DFT results

- Ni2Pd13 (P-1, triclinic): r2SCAN volume 15 Å³/atom
- IrRh3 (I4/mmm, tetragonal): r2SCAN volume 14 Å³/atom